Crystal	Case	Method	Remark	Result
CH2C–ScSi(010) adsorption system (scandium/silicon surface termination, Miller indices in the c < a < b setting)	-	rev-vdW-DF2	-	net adsorbate charge (Bader partitioning of the electron density) -2.03 e; adsorption-induced work function change at a coverage of one adsorbate per 1.16 nm² 0.20 eV; ω_max of the adsorbate (harmonic) 2897 cm⁻¹
adsorbed H2O on hydroxylated alpha-Al2O3(0001), 15.3 bridging OH/nm²	0.73 intact molecules per nm²	r2SCAN+rVV10	-	Bader net charge on the adsorbed molecule or its fragments -0.02 e; vacuum level shift ΔE_vac due to adsorption 0.23 eV
ring fragment cyclo[CH(SiCl2)CHCHCHCH] adsorbed on the Si-terminated NiSi2(111) facet	-	rev-vdW-DF2	-	net adsorbate charge (Bader partitioning of the electron density) -1.17 e; adsorption-induced work function change at a coverage of one adsorbate per 1.15 nm² -0.06 eV; ω_max of the adsorbate (harmonic) 3097 cm⁻¹
CHCHCHCHCCHC adsorbed on Rh(111)	-	rev-vdW-DF2	-	net adsorbate charge (Bader partitioning of the electron density) -0.69 e; adsorption-induced work function change at a coverage of one adsorbate per 1.01 nm² -0.94 eV; ω_max of the adsorbate (harmonic) 3066 cm⁻¹
SiH2(NEt2)2 adsorbed on amorphous SiO2 with 4.1 Si-CH3 per nm²	0.69 intact molecules per nm²	r2SCAN+rVV10	one small patch, and a learned potential made the glass	Bader net charge on the adsorbed molecule or its fragments 0.01 e; vacuum level shift ΔE_vac due to adsorption 0.23 eV
Al(C2H5)(EtCp) adsorbed on Al/Ni-terminated NiAl(110)	-	rev-vdW-DF2	-	net adsorbate charge (Bader partitioning of the electron density) 0.32 e; adsorption-induced work function change at a coverage of one adsorbate per 1.64 nm² -0.45 eV; ω_max of the adsorbate (harmonic) 3119 cm⁻¹
RuO on O-precovered Ru(0001) (7.9 O/nm²)	periodic surface cell of 1.02 square nanometres	rev-vdW-DF2	-	net adsorbate charge (Bader partitioning of the electron density) 0.08 e; ΔΦ_ads 0.44 eV; ω_max of the adsorbate (harmonic) 927 cm⁻¹
CHCHC adsorbed on Si-terminated ZrSi2(021) (axes c < a < b)	-	rev-vdW-DF2	-	net adsorbate charge (Bader partitioning of the electron density) -2.17 e; adsorption-induced work function change at a coverage of one adsorbate per 0.92 nm² -0.31 eV; ω_max of the adsorbate (harmonic) 3006 cm⁻¹
Ru(CH3CH(CH2)CH3)Cl3 adsorbate on the Al-terminated RuAl(100) slab	-	rev-vdW-DF2	-	net adsorbate charge (Bader partitioning of the electron density) -2.43 e; adsorption-induced work function change at a coverage of one adsorbate per 1.07 nm² 0.45 eV; ω_max of the adsorbate (harmonic) 3044 cm⁻¹
HfCp(NMe2)3 adsorbed on bare C54-TiSi2(001)	coverage 0.64 per nm², intact	r2SCAN+rVV10	partly dissociated, with a bond stretched by over 18%; the thin slab distorts; the surface is metastable, as it has a lower form	Bader net charge on the adsorbed molecule or its fragments -0.37 e; change in work function on adsorption (ΔΦ) -0.46 eV
CN_ads on nickel (111)	-	rev-vdW-DF2	-	net adsorbate charge (Bader partitioning of the electron density) -0.82 e; adsorption-induced work function change at a coverage of one adsorbate per 0.85 nm² 0.12 eV; ω_max of the adsorbate (harmonic) 1549 cm⁻¹
tBuOH adsorbed on β-Si3N4(0001) with 6.0 NH2 and 6.0 NH per nm²	0.67 intact molecules per nm²	r2SCAN+rVV10	-	Bader net charge on the adsorbed molecule or its fragments -0.04 e; vacuum level shift ΔE_vac due to adsorption 0.10 eV
MoCl2 on I-precovered Mo(110) (6.2 I/nm²)	periodic surface cell of 1.12 square nanometres	rev-vdW-DF2	-	net adsorbate charge (Bader partitioning of the electron density) -0.40 e; ΔΦ_ads 0.72 eV; ω_max of the adsorbate (harmonic) 301 cm⁻¹
SiH3(NMe2) adsorbed on hydroxylated monoclinic HfO2(-111), with 2.3 terminal OH, 2.3 bridging OH and 2.3 H2O per nm²	0.76 intact molecules per nm²	r2SCAN+rVV10	-	Bader net charge on the adsorbed molecule or its fragments 0.24 e; vacuum level shift ΔE_vac due to adsorption -0.01 eV
BuNH2 adsorbed on Si(100)-(2×1), with one H on each dimer atom	0.85 intact molecules per nm²	r2SCAN+rVV10	-	Bader net charge on the adsorbed molecule or its fragments 0.01 e; vacuum level shift ΔE_vac due to adsorption -0.43 eV
benzotriazole adsorbed on TiN(111), with a full layer of NH in the places of the next N	1.08 intact molecules per nm²	r2SCAN+rVV10	an idealized termination	Bader net charge on the adsorbed molecule or its fragments -0.04 e; change in work function on adsorption (ΔΦ) 0.74 eV